MgCu2SiSe4 in I-42m, No. 121 by PET-OMat-S (machine-learned potential) => formation energy from the elements -0.53 eV/atom